Relaxed structures from a DFT study of interstitial H near the interface of pseudomorphic Si on Si0.75Ge0.25(001)

They can include metastable forms and reference structures, such as a clean host or a free molecule. Learned potentials proposed many of the starting structures, and made any amorphous part.

A periodic cell (Ge30HSi210, charge -1), relaxed in r2SCAN:
241
Lattice="12.287 0 0 0 12.287 0 0 0 32.6992" pbc="T T T"
Si 7.99 0.601 0.689
Si 11.672 1.868 0.692
Si 3.068 3.058 0.712
Si 6.744 4.324 0.691
Ge 10.441 5.523 0.714
Si 1.849 6.744 0.71
Si 5.524 7.996 0.707
Ge 9.208 9.217 0.714
Ge 0.636 10.403 0.692
Si 4.311 11.67 0.717
Si 6.165 6.161 2.046
Ge 0.016 0.023 2.08
Si 3.696 1.224 2.072
Ge 7.379 2.462 2.074
Si 11.071 3.662 2.095
Si 2.431 4.892 2.052
Si 9.843 7.373 2.111
Si 1.245 8.555 2.099
Si 4.907 9.824 2.078
Si 8.555 11.076 2.08
Si 1.885 0.609 3.448
Si 5.524 1.808 3.442
Si 0.61 4.306 3.437
Ge 4.292 5.54 3.418
Si 7.988 6.766 3.418
Si 3.075 9.212 3.444
Si 6.738 10.442 3.443
Si 9.25 3.053 3.457
Si 11.691 7.961 3.455
Ge 10.407 11.669 3.478
Ge 1.225 2.45 4.837
Ge 4.919 3.652 4.848
Ge 8.615 4.916 4.824
Si 0.006 6.123 4.82
Si 3.649 7.377 4.81
Si 7.369 8.587 4.762
Si 11.081 9.791 4.796
Si 2.498 11.065 4.79
Si 6.149 12.283 4.811
Si 9.815 1.249 4.862
Si 7.968 0.637 6.184
Si 11.648 1.834 6.228
Si 3.063 3.066 6.244
Si 6.774 4.283 6.226
Si 10.484 5.506 6.212
Si 1.842 6.727 6.177
Ge 5.536 7.945 6.165
Ge 9.228 9.154 6.163
Ge 0.638 10.448 6.175
Si 4.307 11.712 6.162
Si 1.222 8.555 7.523
Ge 4.933 9.861 7.547
Si 0.016 0.014 7.58
Si 3.696 1.225 7.569
Si 7.379 2.452 7.572
Si 11.067 3.675 7.59
Si 2.457 4.909 7.574
Si 6.142 6.098 7.578
Si 9.818 7.305 7.573
Ge 8.626 11.066 7.562
Si 1.856 0.624 8.927
Si 5.535 1.857 8.917
Si 9.22 3.049 8.936
Si 0.627 4.293 8.944
Si 4.306 5.481 8.93
Si 7.983 6.7 8.918
Ge 11.671 7.974 8.944
Ge 3.035 9.198 8.922
Si 6.78 10.435 8.936
Si 10.497 11.662 8.945
Ge 6.182 0.01 10.3
Si 9.855 1.2 10.268
Si 1.274 2.464 10.293
Si 4.919 3.665 10.312
Si 8.571 4.878 10.288
Si 0.032 6.119 10.319
Ge 3.696 7.32 10.341
Ge 7.385 8.571 10.313
Si 11.062 9.839 10.338
Si 2.392 11.054 10.273
Ge 4.256 11.634 11.645
Si 8.063 0.599 11.671
Ge 11.706 1.805 11.667
Si 3.083 3.081 11.685
Si 6.752 4.287 11.676
Ge 10.42 5.549 11.661
Si 1.83 6.727 11.72
Si 5.55 7.928 11.721
Si 9.232 9.232 11.7
Si 0.617 10.43 11.688
Si 3.616 1.192 12.997
Si 7.465 2.448 12.973
Si 1.251 8.6 13.041
Ge 11.058 3.684 13.094
Si 2.469 4.9 13.072
Si 6.158 6.103 13.078
Si 9.794 7.393 13.057
Ge 4.927 9.783 13.095
Si 8.62 11.058 13.064
Si 0.021 12.242 13.076
Ge 5.66 1.481 14.149
Si 1.847 0.589 14.431
Si 0.647 4.304 14.433
Si 4.276 5.609 14.431
Si 7.989 6.743 14.432
Ge 11.661 8.02 14.42
Si 6.811 10.405 14.449
Si 10.459 11.655 14.42
Si 9.182 3.09 14.453
Si 3.038 9.217 14.459
H 5.228 2.795 15.155
Ge 9.815 1.223 15.807
Ge 1.239 2.453 15.815
Si 8.59 4.924 15.806
Ge 0.012 6.135 15.834
Si 3.677 7.409 15.818
Si 7.391 8.573 15.806
Si 11.048 9.861 15.823
Si 2.446 11.063 15.805
Si 6.172 12.18 15.834
Si 4.804 4.033 16.068
Si 7.955 0.614 17.193
Si 11.663 1.855 17.206
Si 6.787 4.376 17.236
Si 10.413 5.525 17.189
Si 1.871 6.78 17.206
Si 5.532 8.009 17.164
Si 9.214 9.22 17.17
Si 0.607 10.466 17.169
Si 4.286 11.678 17.163
Si 3.038 3.116 17.262
Si 12.284 0.009 18.537
Si 3.695 1.236 18.53
Si 7.357 2.471 18.527
Si 11.041 3.698 18.547
Si 9.826 7.383 18.532
Si 1.225 8.624 18.531
Si 4.913 9.844 18.521
Si 8.589 11.059 18.532
Si 2.431 4.949 18.585
Si 6.147 6.199 18.562
Si 1.842 0.631 19.881
Si 5.525 1.858 19.889
Si 9.199 3.082 19.888
Si 0.583 4.329 19.914
Si 4.301 5.553 19.899
Si 7.99 6.797 19.91
Si 11.668 8.002 19.883
Si 3.071 9.233 19.881
Si 6.75 10.457 19.885
Si 10.436 11.682 19.883
Si 6.142 0.014 21.237
Si 9.82 1.238 21.236
Si 1.221 2.472 21.236
Si 4.909 3.703 21.243
Si 8.591 4.931 21.239
Si 3.68 7.393 21.245
Si 11.051 9.842 21.235
Si 2.456 11.075 21.236
Si 12.265 6.17 21.256
Si 7.369 8.631 21.257
Si 7.982 0.625 22.591
Si 11.665 1.854 22.585
Si 3.064 3.087 22.587
Si 6.753 4.314 22.592
Si 10.427 5.547 22.598
Si 1.835 6.776 22.591
Si 5.523 8.004 22.595
Si 9.212 9.237 22.599
Si 0.61 10.459 22.583
Si 4.297 11.688 22.588
Si 12.281 0.013 23.939
Si 3.68 1.243 23.936
Si 7.369 2.468 23.939
Si 11.052 3.698 23.939
Si 2.45 4.929 23.937
Si 6.137 6.156 23.94
Si 9.817 7.387 23.947
Si 1.22 8.617 23.941
Si 4.91 9.846 23.941
Si 8.599 11.076 23.95
Si 1.838 0.627 25.289
Si 5.525 1.853 25.287
Si 9.212 3.08 25.291
Si 0.609 4.312 25.29
Si 4.295 5.539 25.288
Si 7.979 6.769 25.296
Si 11.666 7.998 25.293
Si 3.066 9.229 25.289
Si 6.754 10.455 25.293
Si 10.443 11.687 25.298
Si 6.138 0.01 26.642
Si 9.828 1.241 26.647
Si 1.226 2.469 26.64
Si 4.911 3.694 26.638
Si 8.595 4.92 26.641
Si 12.281 6.152 26.641
Si 3.681 7.382 26.636
Si 7.367 8.61 26.644
Si 11.055 9.839 26.643
Si 2.453 11.071 26.64
Si 7.981 0.621 27.991
Si 11.673 1.854 27.995
Si 3.071 3.08 27.99
Si 6.752 4.303 27.991
Si 10.438 5.531 27.99
Si 1.841 6.767 27.988
Si 5.524 7.99 27.987
Si 9.211 9.223 27.992
Si 0.614 10.452 27.99
Si 4.296 11.681 27.993
Si 0.003 0.008 29.341
Si 3.684 1.238 29.345
Si 7.365 2.459 29.345
Si 2.457 4.924 29.339
Si 6.133 6.145 29.338
Si 9.822 7.373 29.338
Si 1.23 8.609 29.341
Si 4.914 9.831 29.335
Si 8.597 11.066 29.344
Si 11.056 3.693 29.351
Si 1.845 0.617 30.696
Si 5.525 1.846 30.703
Si 9.209 3.07 30.694
Si 0.621 4.307 30.694
Si 4.295 5.533 30.699
Si 7.976 6.76 30.684
Si 11.671 7.984 30.68
Si 3.08 9.213 30.692
Si 6.753 10.447 30.689
Si 10.447 11.682 30.688
Si 9.832 1.229 32.049
Si 1.231 2.461 32.045
Si 8.574 4.912 32.028
Si 0.02 6.154 32.036
Si 7.344 8.594 32.032
Si 11.056 9.826 32.011
Si 2.495 11.063 32.033
Si 4.902 3.688 32.054
Si 3.684 7.373 32.057
Si 6.143 12.284 32.05

A periodic cell (Ge30HSi210, charge -1), relaxed in r2SCAN:
241
Lattice="12.287 0 0 0 12.287 0 0 0 32.6992" pbc="T T T"
Si 7.993 0.604 0.689
Si 11.675 1.872 0.692
Si 3.071 3.061 0.71
Si 6.746 4.327 0.691
Ge 10.445 5.529 0.714
Si 1.852 6.747 0.709
Si 5.525 7.999 0.708
Ge 9.209 9.22 0.715
Ge 0.64 10.405 0.69
Si 4.315 11.671 0.713
Si 6.17 6.165 2.046
Ge 0.022 0.027 2.076
Si 3.704 1.226 2.067
Ge 7.386 2.466 2.071
Si 11.081 3.671 2.092
Si 2.439 4.897 2.051
Si 9.848 7.379 2.11
Si 1.25 8.56 2.099
Si 4.91 9.829 2.079
Si 8.56 11.08 2.079
Si 1.895 0.614 3.441
Si 5.529 1.814 3.44
Si 9.259 3.063 3.449
Si 0.62 4.316 3.438
Ge 4.298 5.548 3.42
Si 7.994 6.774 3.418
Si 3.077 9.221 3.448
Si 6.742 10.45 3.442
Si 11.698 7.97 3.455
Ge 10.413 11.678 3.476
Si 6.155 0.005 4.81
Ge 1.242 2.456 4.829
Ge 4.928 3.66 4.846
Ge 8.625 4.925 4.823
Si 0.018 6.136 4.824
Si 3.656 7.387 4.812
Si 7.375 8.598 4.762
Si 11.089 9.803 4.799
Si 2.5 11.077 4.793
Si 9.828 1.264 4.855
Si 7.98 0.659 6.171
Si 11.667 1.842 6.218
Si 3.074 3.078 6.242
Si 6.783 4.294 6.223
Si 10.494 5.517 6.209
Si 1.852 6.746 6.186
Ge 5.542 7.959 6.165
Ge 9.234 9.169 6.16
Ge 0.64 10.463 6.186
Si 4.311 11.726 6.161
Si 1.235 8.576 7.537
Ge 4.939 9.879 7.548
Ge 8.642 11.096 7.543
Si 0.015 0.032 7.592
Si 3.704 1.239 7.572
Si 7.39 2.464 7.567
Si 11.094 3.68 7.569
Si 2.467 4.922 7.574
Si 6.155 6.111 7.573
Si 9.829 7.318 7.563
Si 1.865 0.638 8.934
Si 5.543 1.876 8.922
Si 9.252 3.051 8.905
Si 0.639 4.305 8.943
Si 4.317 5.497 8.927
Si 7.997 6.716 8.907
Ge 11.677 7.988 8.946
Ge 3.048 9.228 8.947
Si 6.797 10.481 8.912
Si 10.486 11.689 8.961
Si 8.617 4.88 10.246
Ge 6.183 0.031 10.309
Si 9.835 1.226 10.296
Si 1.275 2.476 10.296
Si 4.919 3.684 10.312
Si 0.046 6.13 10.318
Ge 3.708 7.329 10.343
Ge 7.421 8.622 10.267
Si 11.069 9.858 10.341
Si 2.412 11.088 10.308
Si 6.819 4.256 11.608
Si 8.034 0.636 11.71
Ge 11.703 1.815 11.672
Si 3.083 3.081 11.69
Ge 10.431 5.56 11.658
Si 1.84 6.741 11.721
Si 5.59 8.005 11.654
Si 9.238 9.255 11.699
Si 0.625 10.441 11.693
Ge 4.27 11.686 11.689
Si 6.504 6.216 12.813
Si 7.382 2.469 13.045
Si 9.833 7.421 13.047
Si 1.271 8.61 13.042
Si 3.637 1.246 13.069
Ge 11.025 3.681 13.095
Si 2.384 4.881 13.067
Ge 4.939 9.8 13.104
Si 8.614 11.075 13.065
Si 0.009 12.246 13.08
H 5.229 5.811 13.75
Si 1.837 0.574 14.433
Ge 5.514 1.847 14.433
Si 9.153 3.094 14.448
Si 0.604 4.278 14.446
Si 8.063 6.79 14.441
Ge 11.691 8.03 14.421
Si 10.448 11.663 14.428
Si 3.054 9.195 14.46
Si 6.801 10.459 14.458
Si 3.951 5.429 14.7
Ge 9.794 1.229 15.813
Ge 1.223 2.426 15.825
Si 8.576 4.926 15.81
Ge 0.004 6.127 15.835
Si 7.37 8.603 15.803
Si 11.041 9.86 15.825
Si 2.444 11.039 15.807
Si 6.131 12.263 15.824
Si 4.879 3.656 15.888
Si 3.625 7.4 15.878
Si 7.939 0.6 17.198
Si 11.647 1.837 17.211
Si 3.066 3.047 17.231
Si 6.744 4.319 17.174
Si 10.401 5.517 17.191
Si 1.83 6.771 17.243
Si 5.526 7.987 17.163
Si 9.203 9.213 17.169
Si 0.599 10.451 17.175
Si 4.281 11.657 17.166
Si 7.348 2.462 18.526
Si 11.035 3.686 18.544
Si 6.125 6.15 18.531
Si 9.808 7.372 18.529
Si 4.895 9.821 18.525
Si 8.577 11.046 18.535
Si 12.271 12.278 18.544
Si 3.668 1.196 18.556
Si 2.446 4.908 18.557
Si 1.191 8.618 18.562
Si 1.822 0.601 19.904
Si 5.514 1.838 19.89
Si 9.191 3.067 19.887
Si 0.596 4.3 19.895
Si 4.289 5.529 19.896
Si 7.968 6.761 19.884
Si 11.64 7.99 19.898
Si 3.053 9.217 19.89
Si 6.735 10.435 19.885
Si 10.422 11.662 19.887
Si 9.81 1.222 21.236
Si 1.212 2.453 21.24
Si 4.902 3.682 21.24
Si 8.583 4.914 21.235
Si 12.268 6.145 21.241
Si 3.669 7.372 21.238
Si 7.352 8.598 21.242
Si 11.03 9.826 21.249
Si 2.439 11.05 21.248
Si 6.132 12.281 21.237
Si 7.973 0.607 22.591
Si 11.655 1.838 22.587
Si 3.057 3.071 22.587
Si 6.745 4.297 22.59
Si 10.426 5.527 22.588
Si 1.827 6.758 22.588
Si 5.512 7.985 22.591
Si 9.191 9.214 22.598
Si 0.595 10.436 22.593
Si 4.288 11.672 22.588
Si 3.674 1.229 23.938
Si 7.362 2.453 23.938
Si 11.044 3.683 23.939
Si 2.443 4.914 23.939
Si 6.13 6.141 23.939
Si 9.815 7.368 23.941
Si 1.213 8.597 23.945
Si 4.902 9.829 23.94
Si 8.585 11.056 23.948
Si 12.273 12.284 23.94
Si 1.831 0.615 25.289
Si 5.518 1.841 25.288
Si 9.204 3.067 25.29
Si 0.602 4.299 25.29
Si 4.288 5.527 25.289
Si 7.974 6.753 25.291
Si 11.659 7.982 25.293
Si 3.06 9.216 25.29
Si 6.743 10.442 25.295
Si 10.433 11.671 25.294
Si 6.132 -0.001 26.642
Si 9.822 1.228 26.645
Si 1.221 2.458 26.64
Si 4.907 3.684 26.637
Si 8.59 4.909 26.642
Si 12.276 6.14 26.642
Si 3.678 7.372 26.636
Si 7.365 8.598 26.641
Si 11.051 9.828 26.642
Si 2.449 11.06 26.638
Si 7.977 0.613 27.992
Si 11.668 1.845 27.993
Si 3.068 3.072 27.989
Si 6.748 4.295 27.992
Si 10.434 5.522 27.991
Si 1.837 6.759 27.987
Si 5.523 7.982 27.985
Si 9.209 9.215 27.992
Si 0.61 10.444 27.988
Si 4.291 11.674 27.992
Si 0.002 0.001 29.34
Si 3.683 1.232 29.345
Si 7.364 2.453 29.344
Si 11.055 3.686 29.349
Si 2.457 4.918 29.338
Si 6.133 6.139 29.339
Si 9.821 7.367 29.337
Si 1.23 8.603 29.339
Si 4.914 9.825 29.333
Si 8.598 11.059 29.342
Si 1.844 0.615 30.695
Si 5.524 1.843 30.703
Si 9.208 3.067 30.693
Si 0.62 4.304 30.692
Si 4.294 5.53 30.698
Si 7.975 6.757 30.684
Si 11.67 7.981 30.678
Si 3.08 9.21 30.689
Si 6.753 10.444 30.688
Si 10.447 11.68 30.686
Si 9.835 1.229 32.05
Si 1.234 2.461 32.044
Si 8.577 4.912 32.03
Si 0.023 6.155 32.034
Si 7.345 8.594 32.033
Si 11.058 9.826 32.011
Si 2.499 11.062 32.03
Si 6.147 12.282 32.048
Si 4.905 3.687 32.053
Si 3.687 7.372 32.056

A periodic cell (Ge30HSi210, net moment 1 μB), relaxed in r2SCAN:
241
Lattice="12.287 0 0 0 12.287 0 0 0 32.6992" pbc="T T T"
Si 7.992 0.604 0.688
Si 11.675 1.872 0.692
Si 3.07 3.061 0.71
Si 6.746 4.327 0.691
Ge 10.445 5.529 0.713
Si 1.851 6.748 0.708
Si 5.524 7.999 0.707
Ge 9.209 9.22 0.714
Ge 0.638 10.406 0.69
Si 4.314 11.671 0.713
Si 6.17 6.166 2.047
Ge 0.021 0.028 2.076
Si 3.703 1.227 2.067
Ge 7.385 2.467 2.072
Si 11.08 3.672 2.092
Si 2.438 4.898 2.05
Si 9.848 7.379 2.11
Si 1.25 8.562 2.097
Si 4.91 9.83 2.078
Si 8.559 11.081 2.078
Si 1.893 0.615 3.442
Si 5.529 1.815 3.44
Si 9.258 3.064 3.45
Si 0.619 4.317 3.437
Ge 4.297 5.549 3.42
Si 7.993 6.775 3.418
Si 3.076 9.222 3.447
Si 6.741 10.451 3.442
Si 11.697 7.971 3.454
Ge 10.412 11.678 3.475
Si 6.154 0.006 4.809
Ge 1.241 2.457 4.83
Ge 4.927 3.662 4.846
Ge 8.624 4.926 4.822
Si 0.018 6.137 4.823
Si 3.656 7.389 4.812
Si 7.374 8.599 4.761
Si 11.088 9.804 4.797
Si 2.498 11.078 4.794
Si 9.827 1.265 4.854
Si 7.977 0.66 6.17
Si 11.666 1.842 6.217
Si 3.073 3.079 6.242
Si 6.782 4.295 6.221
Si 10.494 5.518 6.207
Si 1.851 6.747 6.186
Ge 5.542 7.961 6.165
Ge 9.233 9.17 6.159
Ge 0.637 10.464 6.185
Si 4.31 11.726 6.162
Si 1.234 8.579 7.536
Ge 4.938 9.88 7.549
Ge 8.641 11.098 7.543
Si 0.014 0.033 7.592
Si 3.702 1.24 7.572
Si 7.386 2.466 7.568
Si 11.092 3.681 7.57
Si 2.466 4.923 7.573
Si 6.153 6.113 7.572
Si 9.83 7.32 7.562
Si 1.863 0.638 8.934
Si 5.54 1.877 8.923
Si 9.25 3.05 8.907
Si 0.637 4.306 8.942
Si 4.317 5.499 8.925
Si 7.997 6.717 8.905
Ge 11.676 7.989 8.945
Ge 3.047 9.229 8.945
Si 6.796 10.483 8.911
Si 10.485 11.688 8.961
Si 8.618 4.881 10.245
Ge 6.182 0.032 10.308
Si 9.833 1.226 10.297
Si 1.273 2.477 10.296
Si 4.918 3.687 10.313
Si 0.045 6.132 10.317
Ge 3.708 7.331 10.34
Ge 7.422 8.623 10.262
Si 11.07 9.858 10.339
Si 2.411 11.089 10.308
Si 6.816 4.26 11.609
Si 8.031 0.638 11.71
Ge 11.702 1.814 11.672
Si 3.082 3.08 11.69
Ge 10.433 5.559 11.658
Si 1.839 6.742 11.722
Si 5.588 8.009 11.651
Si 9.239 9.255 11.697
Si 0.624 10.442 11.693
Ge 4.27 11.686 11.688
Si 6.498 6.225 12.817
Si 7.38 2.472 13.047
Si 9.839 7.422 13.048
Si 1.27 8.611 13.041
Si 3.636 1.245 13.068
Ge 11.023 3.68 13.094
Si 2.382 4.88 13.065
Ge 4.94 9.802 13.103
Si 8.615 11.076 13.066
Si 0.009 12.246 13.08
H 5.228 5.812 13.752
Si 1.836 0.574 14.432
Ge 5.511 1.845 14.433
Si 9.155 3.092 14.449
Si 0.598 4.277 14.445
Si 8.064 6.791 14.442
Ge 11.693 8.03 14.421
Si 10.448 11.663 14.428
Si 3.056 9.193 14.458
Si 6.8 10.46 14.458
Si 3.953 5.419 14.697
Ge 9.796 1.227 15.813
Ge 1.223 2.428 15.826
Si 8.576 4.925 15.808
Ge 0.001 6.128 15.835
Si 7.371 8.604 15.801
Si 11.042 9.86 15.825
Si 2.446 11.038 15.806
Si 6.131 12.264 15.825
Si 4.879 3.652 15.89
Si 3.627 7.396 15.877
Si 7.94 0.599 17.198
Si 11.647 1.838 17.212
Si 3.065 3.044 17.236
Si 6.743 4.317 17.175
Si 10.402 5.516 17.19
Si 1.829 6.771 17.244
Si 5.527 7.984 17.162
Si 9.204 9.213 17.17
Si 0.6 10.45 17.175
Si 4.281 11.656 17.167
Si 7.349 2.461 18.528
Si 11.035 3.685 18.546
Si 6.127 6.149 18.533
Si 9.81 7.372 18.531
Si 4.898 9.819 18.524
Si 8.578 11.045 18.535
Si 12.271 12.278 18.544
Si 3.669 1.193 18.557
Si 2.447 4.907 18.558
Si 1.193 8.618 18.56
Si 1.823 0.599 19.903
Si 5.515 1.837 19.89
Si 9.192 3.066 19.889
Si 0.595 4.299 19.895
Si 4.29 5.527 19.896
Si 7.969 6.76 19.885
Si 11.642 7.988 19.898
Si 3.056 9.215 19.889
Si 6.737 10.434 19.885
Si 10.423 11.662 19.887
Si 9.812 1.221 21.237
Si 1.213 2.452 21.241
Si 4.903 3.681 21.241
Si 8.583 4.913 21.236
Si 12.27 6.144 21.242
Si 3.67 7.372 21.24
Si 7.353 8.597 21.242
Si 11.032 9.826 21.249
Si 2.442 11.049 21.25
Si 6.133 12.281 21.237
Si 7.974 0.606 22.591
Si 11.656 1.837 22.588
Si 3.057 3.07 22.588
Si 6.746 4.296 22.59
Si 10.427 5.525 22.589
Si 1.828 6.757 22.59
Si 5.513 7.984 22.592
Si 9.193 9.213 22.598
Si 0.596 10.435 22.594
Si 4.289 11.671 22.59
Si 3.675 1.228 23.939
Si 7.362 2.452 23.939
Si 11.045 3.682 23.939
Si 2.445 4.913 23.939
Si 6.131 6.14 23.94
Si 9.816 7.367 23.942
Si 1.214 8.596 23.945
Si 4.904 9.829 23.941
Si 8.587 11.056 23.948
Si 12.274 12.283 23.941
Si 1.832 0.614 25.289
Si 5.519 1.84 25.288
Si 9.205 3.066 25.291
Si 0.603 4.299 25.289
Si 4.289 5.526 25.289
Si 7.975 6.752 25.291
Si 11.659 7.981 25.293
Si 3.06 9.215 25.289
Si 6.745 10.441 25.295
Si 10.434 11.67 25.294
Si 9.822 1.227 26.645
Si 1.222 2.458 26.641
Si 4.907 3.683 26.638
Si 8.591 4.908 26.642
Si 12.277 6.14 26.643
Si 3.678 7.371 26.636
Si 7.366 8.597 26.641
Si 11.051 9.827 26.643
Si 2.45 11.06 26.639
Si 6.133 12.286 26.642
Si 7.977 0.612 27.992
Si 11.669 1.845 27.994
Si 3.068 3.072 27.99
Si 6.748 4.295 27.992
Si 10.434 5.522 27.991
Si 1.838 6.758 27.988
Si 5.523 7.981 27.985
Si 9.209 9.214 27.992
Si 0.611 10.444 27.989
Si 4.292 11.673 27.993
Si 0.003 0 29.34
Si 3.683 1.232 29.345
Si 7.364 2.453 29.345
Si 11.055 3.686 29.35
Si 2.457 4.918 29.338
Si 6.133 6.139 29.339
Si 9.822 7.367 29.337
Si 1.23 8.603 29.339
Si 4.915 9.825 29.333
Si 8.598 11.059 29.343
Si 1.844 0.615 30.695
Si 5.524 1.843 30.702
Si 9.208 3.067 30.694
Si 0.621 4.304 30.692
Si 4.295 5.53 30.698
Si 7.975 6.757 30.685
Si 11.67 7.981 30.678
Si 3.081 9.21 30.689
Si 6.753 10.444 30.688
Si 10.447 11.679 30.686
Si 9.835 1.229 32.05
Si 1.234 2.461 32.044
Si 8.577 4.912 32.029
Si 0.023 6.155 32.035
Si 7.345 8.594 32.033
Si 11.057 9.826 32.011
Si 2.498 11.062 32.03
Si 6.146 12.283 32.048
Si 4.905 3.688 32.054
Si 3.687 7.372 32.056
